* the reaction IrO(MeCp)* → Ir(MeCp)* + O* on Ir(100): harmonic transition-state theory on rev-vdW-DF2 (remark: this method missed its lab check on barriers; an adsorbate's ring lies on the surface, and has nearly left its metal) log10 of the forward rate constant in s⁻¹ (200 °C) 6.2, log10 of the forward rate constant in s⁻¹ (300 °C) 7.3, log10 of the forward rate constant in s⁻¹ (400 °C) 8.1